1. inward diffusion of S at the Si-terminated C54-TiSi2(111) surface, axes a < b < c, 1.5 S atoms/nm², from its most stable site on the surface to that up to 2.15 Å deep: RPBE + harmonic transition-state theory on rescaled rev-vdW-DF2 geometries and vibrations (remark: not checked against measurements; the clean surface is partly reconstructed; the saddle leads to a state with a displaced host atom) base-10 logarithm of the rate constant in s⁻¹ at 200 °C -25.6, base-10 logarithm of the rate constant in s⁻¹ at 300 °C -18.9, base-10 logarithm of the rate constant in s⁻¹ at 400 °C -14.3
2. inward diffusion of F at the Sc-terminated ScSi(010) surface, axes c < a < b, the most weakly bound atom of an adsorbed layer of 10.3 F atoms/nm² (6 per cell), with the others left on the surface, from its most stable site on the surface to that up to 2.15 Å deep: RPBE + harmonic transition-state theory on rescaled rev-vdW-DF2 geometries and vibrations (remark: not checked against measurements; rough, as the saddle is mainly a motion of other atoms; the saddle leads to a state with another adatom moved) base-10 logarithm of the rate constant in s⁻¹ at 200 °C 1.9, base-10 logarithm of the rate constant in s⁻¹ at 300 °C 3.9, base-10 logarithm of the rate constant in s⁻¹ at 400 °C 5.2
3. amorphous GeS2, reaction Ge-S + NH3 → Ge-NH2 + H-S of one molecule with one Ge-S bond, at one 2.15 Å bond picked for a low transition state, with the attacked Ge bonded to 3 S, and the leaving S to 2 Ge at an angle of 105° to the bond: transition-state theory on r²SCAN+rVV10 (remark: not checked against measurements; a learned potential made the glass; may be several orders of magnitude too high; the highest of 2 saddles; no tunnelling or back reaction) intrinsic rate constant at 25 °C with the molecule in place at the bond (log10 of the value in s⁻¹) -12.8, log10 of the rate in s⁻¹, normalized per bond, at the equilibrium gas loading for 1 bar and 25 °C -12.8
4. OSG (SiCOH) with one methyl group per three Si atoms (modeled as Si30C10O55H30), reaction Si-O + H2S → Si-SH + H-O of one molecule with one Si-O bond, at one 1.63 Å bond picked for a low product, with the attacked Si bonded to 3 O and 1 C, and the leaving O to 2 Si at an angle of 151° to the bond: transition-state theory on r²SCAN+rVV10 (remark: not checked against measurements; the glass is a bond-switching model; may be several orders of magnitude too high; no tunnelling or back reaction) intrinsic rate constant at 25 °C with the molecule in place at the bond (log10 of the value in s⁻¹) -13.7, log10 of the rate in s⁻¹, normalized per bond, at the equilibrium gas loading for 1 bar and 25 °C -23.0
5. outward diffusion of B at the TiN(100) surface, 1.4 B atoms/nm², from its most stable site up to 2.15 Å deep to that on the surface: BEEF-vdW + harmonic transition-state theory on rescaled rev-vdW-DF2 geometries and vibrations (remark: not checked against measurements; magnetic, but relaxed without spin; the highest saddle may be that of a move along the surface; the saddle leads to a state with a displaced host atom) base-10 logarithm of the rate constant in s⁻¹ at 200 °C 9.2, base-10 logarithm of the rate constant in s⁻¹ at 300 °C 9.9, base-10 logarithm of the rate constant in s⁻¹ at 400 °C 10.4
6. N diffusion into the stepped Ru(10-15) surface, the most weakly bound atom of an adsorbed layer of 9.9 N atoms/nm² (10 per cell), with the others left on the surface, from its most stable site on the surface to that up to 2.15 Å deep: rev-vdW-DF2 + harmonic transition-state theory (remark: not checked against measurements; metastable, as a structure with two adatoms bonded lies lower; rough, as the saddle is mainly a motion of other atoms; the saddle leads to a state with another adatom moved) base-10 logarithm of the rate constant in s⁻¹ at 200 °C -3.6, base-10 logarithm of the rate constant in s⁻¹ at 300 °C -0.7, base-10 logarithm of the rate constant in s⁻¹ at 400 °C 1.3
7. borosilicate glass with four B to 15 Si (modelled as Si30B8O72), reaction B-O + H2 → B-H + H-O of one molecule with one B-O bond, at one 1.37 Å bond picked for a low transition state, with the attacked B bonded to 3 O, and the leaving O to 1 B and 1 Si at an angle of 124° to the bond: transition-state theory on r²SCAN+rVV10 (remark: not checked against measurements; the glass is a bond-switching model; may be several orders of magnitude too high; no tunnelling or back reaction) intrinsic rate constant at 25 °C with the molecule in place at the bond (log10 of the value in s⁻¹) -20.5, log10 of the rate in s⁻¹, normalized per bond, at the equilibrium gas loading for 1 bar and 25 °C -24.9